Calculated properties

SnSi₂CGe₂ (space group Cm) was studied in r2SCAN, where its average bond length from Sn to its 2 closest atoms equals 2.313 Å.